Formula, Space group, System, Theory, Remark, Conduction band minimum below the vacuum level [eV]
monoclinic ordered InGa0.5Al0.5Se3, "C2/c, monoclinic", "(001) facet, 7.9 Å thick film", HSE06, -, 4.08
orthorhombic Ca2MgPAs, "Cmc2_1, orthorhombic", "(100) facet, 8.4 Å thick film", HISS, -, 2.80
tetragonal Cs4TeHI, "I4mm, tetragonal", "(100) facet, 8.5 Å thick film", r2SCAN, -, 1.49
monoclinic HfSn4SSe9, "Cm, monoclinic", "nanosheet, 2 monolayers", rVV10, doubtful, 5.75
orthorhombic BaSe3, "Cmcm, orthorhombic", "(001) facet, 11.7 Å thick film", vdW-DF3-opt1, -, 4.06
ScAgP2Se6, -, "Te substituting for Se in a sheet, 1 in 18", r2SCAN, -, 4.00
monoclinic Sc2Te3, "P2_1/m, monoclinic", "(010) facet, 6.1 Å thick film", WC, -, 4.40
monoclinic CoAlCl6, "C2, monoclinic", "nanosheet, 2 monolayers", rVV10, -, 5.72
MgSiO3 post-perovskite, Cmcm, "(110) surface, 5.2 Å film", HISS, -, 2.15
tetragonal Na3TaS4, "I-42m, tetragonal", "(100) facet, 6.2 Å thick film", r2SCAN, -, 2.60
Al2BP3, -, "(100) thin film, about 7 Å thick, orientation given in the ordered crystal's axes, with antimony in place of the outermost phosphorus", r2SCAN, -, 4.73
rhombohedral NbPo2H, "R3m, rhombohedral", "nanosheet, 2 monolayers", HISS, -, 3.28
monoclinic Co2Ge3O8, "C2/m, monoclinic", "(100) facet, 4.8 Å thick film", HSE06, -, 2.45
KSnFI2, P21/m, "sheet, 2 layers", HSE06+D3, -, 2.63
YScInN3, P4/nmm, "(100) surface, 9.9 Å film", HISS, -, 2.50
orthorhombic InSb3S6, "Cmc2_1, orthorhombic", "nanosheet, layer number N = 1", r2SCAN+D3(BJ), -, 4.25